First-principles data

wurtzite AlN with Zn on 4.17% of the cation sites and Sn on 4.17% of the cation sites, stress-free, one quasi-random Al44Zn2Sn2N48 cell, lowest unconstrained path found for polarization reversal in 48 formula units; r²SCAN (remark: not checked against measurements); energy barrier for polarization reversal 87.3 meV per formula unit
diamond cubic silicon (Fd-3m, No. 227), substitutional S impurity (SSi), neutral; r²SCAN + T-matrix and Boltzmann transport (remark: this method missed its lab check; rough, as it's largely extrapolated to long waves; rough, as its electronic state depends on the k-points; sensitive to a small gap between the defect's levels); lattice thermal conductivity (LTC) with 1 × 10^21 defects/cm^3 at T = 300 K 18.6 W/(m K)
fluorinated monoclinic HfO2(-111), with 18.3 F per nm², one impact of a neutral 50 eV Ar atom, incident at 75° from the normal, on a line that passes 1.62 Å from F 0.6 Å above the top and 1.93 Å from F 1.8 Å above the top, slab at 0 K; r²SCAN molecular dynamics (remark: not checked against measurements; one trajectory, not a mean); number of broken bonds remaining in the slab 0.00
fluorinated α-Al2O3(0001), with 15.3 bridging F per nm², then modified (O replaced by 2 F: 2.2 per nm²), recoil ejection of AlF from the surface, kick along the outward normal to the group AlF as a whole, which has 4 Al-F bonds to the surface and whose Al lies 1.34 Å below the highest atom, 1.37 nm² cell at 0 K; HSE06 on r²SCAN geometries (remark: not checked against measurements); energy required to fully detach neutral AlF without re-optimisation of either fragment 13.96 eV
clean 4H-SiC(11-20) surface, surface Si atom (bonded to 3 C, and to Cl of the adsorbate; 0.1 Å below the adsorbate-free surface's top heavy atom; Si-C 1.78 to 1.89 Å, Si-adsorbate Cl 2.26 Å) beside intact adsorbed HfCl4, coverage 0.93 per nm²; HSE06 ΔSCF on r²SCAN+rVV10 geometries (remark: its lab check passed, but had no case like this); BE(Si 2p3/2) relative to E_vac of the surface prior to adsorption (single-line experimental calibration) 105.96 eV; silicon 2p3/2 core-electron binding energy shift (ΔCEBE) from the same level in the substrate 0.40 eV
MoS2 (molybdenum disulfide) (P63/mmc, No. 194), 2H polytype, in shear on (10-10) along [-12-10], other stresses relaxed; r²SCAN+rVV10; length of the most stretched Mo–S bond at 0% shear strain 2.404 Å; length of the most stretched Mo–S bond at 1.4% shear strain 2.409 Å; length of the most stretched Mo–S bond at 3.5% shear strain 2.418 Å; length of the most stretched Mo–S bond at 7% shear strain 2.433 Å; length of the most stretched Mo–S bond at 10.5% shear strain 2.447 Å; length of the most stretched Mo–S bond at 14% shear strain 2.461 Å
aqueous conversion of [Bi(C2O4)(OH)(H2O)3] (pentagonal pyramidal, singlet, ligand bound by 2 carboxyl O) to [Bi(C2O4)(OH)(H2O)] (seesaw, singlet, ligand bound by 2 carboxyl O), balanced by liquid water; ligand, in any protonation state: oxalate; ωB97M-V/SMD//B3LYP-D4 with no outer waters (remark: not checked against measurements); ΔG⦵ at 25 °C -3.9 kJ mol⁻¹
the reaction HCOOH* → CHOH* + O* on Rh(111) precovered with 1.3 hfac per nm², 1.57 nm² cell, hfac: hexafluoroacetylacetonate; harmonic transition-state theory on optB88-vdW//rev-vdW-DF2 (remark: the same calculation in rev-vdW-DF2 missed its lab check on clean surfaces' barriers; the barrier may be too high, as the path starts above the reactants' lowest state; any barrier to entering the layer is left out); log10 of the reactive uptake coefficient at 300 °C, excluding site blocking by the layer -5.6
Ca interstitial in a-Si2N2O, Fermi level at mid-gap; r²SCAN+rVV10 on r²SCAN geometries (remark: not checked against measurements; a learned potential made the glass; no lower charge was tried; the guest binds to a flaw of the glass in some cells); energetically favored charge state 0.00 e
antiparallel bilayer of CdI2-type ZnI2 midway between AbC AcB and AbC BaC stacking, sites lettered from the bottom, anions in capitals; optB86b-vdW (remark: not checked against measurements; sensitive to the choice of valence shells); ΔE vs. AbC AcB stacking 15.66 meV per unit cell; vdW gap d_vdW (atomic plane to atomic plane) 3.613 Å
β-Si3N4(10-10) with 4.5 NH2 and 4.5 NH per nm², band of the rock of CH3 bonded to Si (mixed with the antisymmetric Si-C stretch of CH3 bonded to Si; the 2nd highest in wavenumber of 3 such; 2 modes per cell) at the reacting site after the step N-H* + SiMe3(NMe2) → N-SiMe3* + HNMe2, 1.3 nm² cell; HSE06-D3(BJ) (remark: such values missed their lab check in r2SCAN+rVV10; the product may have lower forms); intensity-weighted ⟨ν̃_harm⟩ 782 1/cm
diamond-cubic germanium, substitutional Cu impurity (CuGe), at the measured lattice, charge -1, spin 1, about C3v symmetry, nucleus: Ge with 4 Ge at 2.44 to 2.45 Å, 3.96 Å from the atom with the most spin, mean of 3 alike; r²SCAN on HSE06 geometries (remark: the ground state is unsure; probably depends on the cell's size; sensitive to the k-mesh); N↑ − N↓ in the atom's Voronoi cell 0.020 electrons
aqueous oxidation of the Ge-Ge bond of Ge(OH)2-Ge on an edge of a ten-atom cage cut from germanium and capped with H, as on a (100) face (a cluster model of germanium) by peracetic acid, 3 further explicit waters, etchant at 1 mol/L, multistep oxidation; r²SCAN-D4/SMD//B3LYP-D4 (remark: this method missed its lab check; the change with temperature is unreliable; B3LYP-D4 and ωB97M-V disagree, so the saddle may be misplaced; ωB97M-V's barriers for Ge and SiGe are far above those from measured etch rates); log10 k (Eyring, per bond, k in s⁻¹, 80 °C, 1 M etchant) 2.2
Si40O70 model of amorphous SiOₓ with x = 1.75, reaction Si-Si + HBr → Si-Br + H-Si of one molecule with one Si-Si bond, at one 2.38 Å bond picked as typical, with the attacked Si bonded to 3 O and 1 Si, and the leaving Si to 3 O and 1 Si at angles of 107°, 108° and 118° to the bond; transition-state theory on r²SCAN+rVV10 (remark: not checked against measurements; the glass is a bond-switching model; other bonds change too; no tunnelling or back reaction); log10 of the frequency factor in s⁻¹ at 900 °C, zero-point term included 12.6
gas-phase WO2Cl2 + CH3C(O)OH ⟶ WO2(CH3C(O)O)Cl + HCl; transition-state theory with Eckart tunneling on r²SCAN-D4//ωB97X-D3(BJ) (remark: the same calculation in ωB97M-V missed its lab check on rates; a lower saddle may exist); common logarithm of the high-pressure limiting rate coefficient in cm³ molecule⁻¹ s⁻¹ at 100 °C -17.9; common logarithm of the high-pressure limiting rate coefficient in cm³ molecule⁻¹ s⁻¹ at 200 °C -17.3; common logarithm of the high-pressure limiting rate coefficient in cm³ molecule⁻¹ s⁻¹ at 300 °C -16.8; common logarithm of the high-pressure limiting rate coefficient in cm³ molecule⁻¹ s⁻¹ at 400 °C -16.5
a bilayer of HfSSe (S-Hf-Se from the bottom) on GaSe in AbbA CaB stacking, sites lettered from the bottom, anions in capitals, strained to a common lattice; LDA (remark: not checked against measurements); energy of the valence band top measured from the vacuum level above -5.956 eV; conduction band edge Ec relative to the vacuum level on the upper side -5.319 eV
adsorbate-free rutile-type SnO2(110), ordered monolayer of the alcohol C18H38O (R-OH → RO* + H*, R = octadecyl, H* on a surface anion), 3.11 molecules per nm², 2 per cell; rev-vdW-DF2 (remark: not checked against measurements; sensitive to the slab's thickness); reaction energy per molecule relative to the uncoated surface and gas-phase molecules (negative = favorable) -3.14 eV; areal reaction energy ΔE/A (uncoated surface and gas as reference, ΔE < 0 favorable) -9.8 eV/nm²
adsorbed (CH3)3CNH2 on Ru(0001) bearing 1.3 preadsorbed 1,5-cyclooctadiene (cod) molecules per nm², 1.59 nm² cell, cod: 1,5-cyclooctadiene; r²SCAN+rVV10//rev-vdW-DF2 (remark: the same calculation in rev-vdW-DF2 missed its lab check on clean surfaces); adsorption energy (negative values indicate binding) -1.40 eV
gaseous PH(NMe2), name: (dimethylamido)hydridophosphorus; binary-encounter-Bethe (BEB) theory on G0W0 levels//ωB97X-D3(BJ) (remark: not checked against measurements); total ionisation cross section σ_ion for 50 eV electrons 12.3 Å²; total ionisation cross section σ_ion for 70 eV electrons 12.8 Å²; total ionisation cross section σ_ion for 100 eV electrons 12.2 Å²; total ionisation cross section σ_ion for 200 eV electrons 9.41 Å²; total ionisation cross section σ_ion for 500 eV electrons 5.41 Å²; total ionisation cross section σ_ion for 1000 eV electrons 3.25 Å²
amorphous In-Ga-Zn oxide (In:Ga:Zn = 10:1:1), In atom (bonded to 6 O; 3.69 Å from the defect) at an O vacancy with one H 3.1 Å away (charge -1; as H on metal; the missing O was bonded to 4 In; the metals nearest to the vacant site are In at 1.7 Å, In at 1.9 Å, In at 2.2 Å, In at 3.1 Å and In at 3.7 Å); r²SCAN (remark: not checked against measurements; a learned potential made the glass; it may ionize in a larger cell; metals trap two of the electrons, and in HSE06 such forms are almost never as stable as charge +1; without the cell's charged background, about 0.2 eV higher per unit of positive charge; with the core hole its sign may differ); In 1s binding energy shift in the initial-state approximation, relative to the In mean in the pristine film 0.21 eV; initial-state In 1s core-level shift (CLS) from the same atom's binding energy in the pristine structure 0.03 eV
amorphous InZnO_x (In/Zn = 1/1), In atom (bonded to 6 O; 4.00 Å from the defect) at an O vacancy holding one H (charge -1; as H on metal; the missing O was bonded to 1 In and 2 Zn; nearest metals Zn at 1.7 Å, Zn at 1.9 Å, In at 2.1 Å, Zn at 3.3 Å and Zn at 3.5 Å); LAK on r²SCAN geometries (remark: such values missed their lab check, which had only other elements; a learned potential made the glass; it may ionize in a larger cell; metals trap two of the electrons, and in HSE06 such forms are almost never as stable as charge +1; the sign means little, as η is near 1); quadrupole coupling constant C_Q of ¹¹⁵In -157 MHz
Al3 Pt2 (P-3m1, No. 164), suspended (10-10)-oriented film, 1.17 nm in thickness,, 10 atomic layers, both faces Al-terminated; PBEsol on rescaled r²SCAN geometries; Fermi-level DOS per atom 0.161 states/(eV atom)
fourth TS on the aqueous pathway for HF2⁻-induced Si–Ge bond cleavage in the SiF3–Ge(SiH3)3 cluster representing SiGe, 3 further explicit waters, etchant at 1 mol/L, associative path; at this point: H transfer; ωB97M-V/SMD//B3LYP-D4; IAO atomic charge at the Si centre 2.10 e; q_IAO(leaving Ge) -0.46 e
gaseous Hf(OMe)3(SMe), name: (methanethiolato)trimethoxohafnium; binary-encounter-Bethe (BEB) theory on G0W0 levels//ωB97X-D3(BJ) (remark: not checked against measurements); total ionisation cross section σ_ion for 10 eV electrons 0.393 Å²; total ionisation cross section σ_ion for 12 eV electrons 1.76 Å²; total ionisation cross section σ_ion for 15 eV electrons 4.53 Å²; total ionisation cross section σ_ion for 20 eV electrons 10.3 Å²; total ionisation cross section σ_ion for 30 eV electrons 18.5 Å²; total ionisation cross section σ_ion for 50 eV electrons 25.1 Å²
AlN (aluminum nitride) (P63mc, No. 186), ordered Sn-for-Al substitution (1 per 8 Al sites), wurtzite structure, neutral Al7SnN8 cell of symmetry Cm, in tension along [0001], other stresses relaxed; r²SCAN (remark: the cell distorts with no load, and only one orientation of that was followed; on a coarse k-mesh that may miss the band edges); band gap at the r2SCAN peak stress (highest occupied to lowest unoccupied level, zero if the solute adds carriers) 0.00 eV
adsorbate-free rutile-type TiO2(110), ordered monolayer of the alcohol C4H10O (R-OH → RO* + H*, R = butyl, H* on a surface anion); r²SCAN+rVV10 on rev-vdW-DF2 geometries (remark: this kind of calculation missed its lab check; sensitive to the slab's thickness; at one density or more, not every molecule is bonded to the surface; at one density or more, protons moved, so the layer isn't quite the equation's product); most favourable monolayer density in terms of energy per molecule (of 2.61, 3.49 and 5.23) 3.49 molecules/nm²
(001)-oriented polar orthorhombic Hf0.5Zr0.5O2 (space group Pca2_1) between short-circuited tantalum-terminated TaN(111) electrodes, 8 cation planes thick, ordered alloy, rock-salt TaN strained to fit the film, abrupt single-domain model, polarization counted from cubic fluorite, with 1/2 O added and 1/2 H added for each outermost cation at its top interface; LDA on r²SCAN+rVV10 geometries (remark: not checked against measurements; an electrode reconstructed); net energy change on reversing the polarization from down to up 0.14 J m-2
RhSi (rhodium silicide) (Pnma, No. 62), one C atom captured by the Si monovacancy; RPBE on rescaled r²SCAN geometries (remark: not checked against measurements); log10 of the vacancy concentration per host atom required to trap 50% of the C at 100 °C -26.1; log10 of the vacancy concentration per host atom required to trap 50% of the C at 400 °C -14.7; log10 of the vacancy concentration per host atom required to trap 50% of the C at 800 °C -9.5
gaseous Sc(NH2NH)(MeCp)2; ωB97X-D3(BJ); molecular dipole moment 2.50 D
amorphous multicomponent oxide with In, Ga and Zn cations in a mole ratio of 2:1:3, Zn atom (bonded to 4 O; 2.63 Å from the defect) at interstitial H (charge -1; as a hydroxyl; nearest metals Zn at 2.5 Å, Zn at 2.6 Å, Zn at 2.6 Å, Ga at 2.7 Å and In at 2.7 Å); r²SCAN (remark: such values missed their lab check; a learned potential made the glass; it may ionize in a larger cell; metals trap two of the electrons, and in HSE06 such forms are almost never as stable as charge +1); ⁶⁷Zn C_Q 12.6 MHz; quadrupole asymmetry parameter η 0.73
ZrSiO4 (I41/amd), N on O's site, charge +3, spin 1, about C1 symmetry, nucleus: Zr with 8 O at 2.02 to 2.71 Å, 3.68 Å from the atom with the most spin; HSE06 (remark: this charge is never the stable one; a lower, rearranged state exists; the isotropic part is numerically unsure by about 3 MHz; the isotropic part lacks core polarization); ⁹¹Zr isotropic hyperfine coupling constant -1.05 MHz
amorphous GaZnO_x (Ga/Zn = 5/1), O atom (bonded to 3 Ga and 1 Zn at 1.87 to 2.06 Å), defect-free, quenched sample 5; HSE06 on r²SCAN geometries (remark: such values missed their lab check; a learned potential made the glass); ¹⁷O quadrupolar coupling constant C_Q -2.74 MHz